First-principles data

We ran HSE06 on K2SrGeCl6 [R3] and found that its calculated energy band gap is 4.93 eV.
We ran r2SCAN on MgHfCuZn [F-43m] (remark: doubtful: two programs disagree under PBEsol) and found that its intrinsic resistivity at 300 K is 13.3 uOhm cm.
We ran r2SCAN on SrPd7 [Fm-3m] (same cell size and shape as CaPd7) and found that its average nearest-neighbor distance is 2.815 Å and its average nearest-neighbor distance at the 12-coordinate Sr site is 2.815 Å.
We ran r2SCAN+D4 on BeZnCd2Se4 [P-42m] and found that its hole eff. mass (directional harmonic avg.) is 0.332 m_e and its highest phonon frequency at q = 0 for the cell used in the calculation is 429.2 1/cm.
We ran HSE06 on RbAu2PTe4 [I222] and found that its calculated minimum direct energy gap is 1.308 eV.
We ran PET-OMat-S (machine-learned potential) on IrGaS [Pmn2_1] (remark: without LO-TO splitting) and found that its maximum zone-center phonon frequency (no LO-TO splitting) is 417 1/cm.
When CsLiZnS2 [I-4m2] is calculated with r2SCAN, the density is 3.865 g/cc, the average nearest-neighbor distance is 2.647 Å, the a-axis lattice constant is 4.044 Å, the unit-cell edge length c is 14.15 Å and the average nearest-neighbor distance at the 4-coordinate S site is 2.400 Å.
When HfZrGa2 [Amm2] is calculated with PET-OMAD-S (machine-learned potential), the lowest optical-branch frequency at the BZ center (negative for an imaginary mode) is 94.47 1/cm.
When MgRhGa [P-62m] is calculated with optB88-vdW, the calculated energy band gap is 0.00 eV.
When SrCaPt3Zn [R3m] (at 5 GPa) is calculated with rMS-RPBEl, the average volume per atom is 18.5 Å³/atom.
We ran PET-OMat-S (machine-learned potential) on Ca2LaS3 [P-3m1] (remark: without LO-TO splitting) and found that its maximum zone-center phonon frequency (no LO-TO splitting) is 289 1/cm.
When Co3IrNi [Cm] is calculated with HSE06, the formation energy per atom is -0.14 eV atom⁻¹.
We ran r2SCAN on Pb3ZnS2Se2 [R3m] (remark: without LO-TO splitting) and found that its maximum zone-center phonon frequency (no LO-TO splitting) is 242 1/cm.
When ScSnTe [P4/nmm] is calculated with PBEsol, the formation energy per atom is -0.84 eV atom⁻¹.
We ran PBEsol on chalcopyrite CuGaSe2 (remark: doubtful: the gap is so narrow that the bands may be crossed or inverted) and found that its calculated minimum direct energy gap is 0.122 eV. Measurements on it find a band gap of 1.66 eV (bulk sample grown by CVD).
We ran PBEsol+D3 on Li2Mg2SbBi [P4mm] and found that its calculated minimum direct energy gap is 0.614 eV.
We ran r2SCAN on PdAl [Pmmn] (on the lattice of NiAl) and found that its electronic density of states near the Fermi level (within about 0.2 eV) is 0.341 states/eV per atom and its average electron speed at the Fermi level is 8.169 10⁵ m/s.
When PrAgO [P4/nmm] is calculated with PBEsol+U, the calculated energy band gap is 0.00 eV.
When LaYGa2Zn2 [P-3m1] is calculated with HSEsol, the calculated energy band gap is 0.00 eV.
We ran r2SCAN on Nb2FePtSn2 [I-42d] (+1.5% biaxial strain in the (100) plane) (remark: without LO-TO splitting) and found that its maximum zone-center phonon frequency (no LO-TO splitting) is 263 1/cm.
We ran PET-OMat-S (machine-learned potential) on ordered In0.8Al0.2As [I-4m2] and found that its single-crystal elastic constant C44 is 36.59 GPa, its polycrystalline Poisson's ratio ν (Hill average) is 0.272, its hardness (Vickers, empirical estimate) is 4.182 GPa, its speed of sound (longitudinal, polycrystalline) is 4.185 km/s, its transverse elastic wave velocity in the polycrystal is 2.341 km/s and its θD from the mean sound velocity is 254.6 K.
We ran optPBE-vdW on Ti2CuSn [P4/mmm] and found that its electronic density of states near the Fermi level (within about 0.2 eV) is 1.068 states/eV per atom and its average electron speed at the Fermi level is 2.781 10⁵ m/s.
When SrCdSi [P6_3/mmc] (same cell size and shape as SrZnSi) is calculated with r2SCAN, the average nearest-neighbor distance is 2.760 Å and the average nearest-neighbor distance at the 3-coordinate Cd site is 2.466 Å.
We ran HSE06 on galena (PbS) and found that its calculated energy band gap is 0.71 eV. Measurements on it find a band gap of 0.41 eV (cubic, 298 K).